Calculated properties

formula; space group; case; method; largest persistent d-electron local moment in the paramagnet [Bohr magnetons]; highest instantaneous on-site magnetic moment of the d electrons [Bohr magnetons]; mass enhancement factor
V2ZnN; No. 194; on the lattice of Ti2ZnN; PBEsol+DMFT; 0.297; 1.917; 1.409
LaNiPdAs2; No. 119; +1.5% biaxial strain in the (110) plane, other dimensions held; PBEsol+DMFT; 0.061; 0.977; 1.198
AgRhPt2Al4; P4mm; -; PBEsol+DMFT; 0.060; 1.089; 1.033
α-titanium; No. 194; -; PBEsol+DMFT; 0.131; 1.679; 1.212
Mn6GaSn2Si3; Cmmm; at 4 GPa; PBEsol+DMFT; 1.132; 2.192; 2.115
hexagonal tricobalt nitride; -; -; PBEsol+DMFT; 0.567; 1.576; 2.168
HfPd4Au; No. 216; -; PBEsol+DMFT; 0.029; 0.719; 1.061
TaRu5Si4; No. 123; -1.5% biaxial strain in the (110) plane; PBEsol+DMFT; 0.047; 1.438; 1.060